Calculations on the gas-phase reaction TeCl(OtBu) → TeCl + OtBu with PBE0-D3(BJ) yield a r(Te-O), leaving ligand, reactant geometry of 1.932 Å, a total Wiberg-Mayer bond index to the leaving ligand of 0.86, an inverse compliance constant of the breaking bond of 337 N/m, a q_Bader(leaving ligand) in the reactant of -0.52 e and an unrelaxed electronic dissociation energy of 256 kJ/mol.